Calculated properties

r2SCAN shifted to the HSE06 gap predicts that InGaS2 (I4/mcm) has an ordinary refractive index at 589 nm of 3.11 and an index of refraction along c at a wavelength of 589 nm of 3.01. r2SCAN meta-GGA predicts that Al$_{2}$SrSiO$_{6}$ (C2/c, no. 15) has a nearest-neighbour bond length d(Si–O) of 1.61 Å, a nearest-neighbour bond length d(Al–O) of 1.76 Å and a nearest-neighbour bond length d(Sr–O) of 2.44 Å. r2SCAN+rVV10 predicts that GeAs$_{2}$ (Pbam, no. 55) has a volume per atom of 24.0 Å3/atom. r2SCAN meta-GGA gives NaBi$_{3}$O$_{10}$P$_{2}$ (P1, no. 1) an electron effective mass in a direction tilted 7 degrees from the a axis of 0.57 m₀, an electron effective mass m$_{e}$* (19° off the b-axis) of 1.7 m₀ and an electron effective mass m$_{e}$* at 10° from the (001) normal of 3.6 m₀.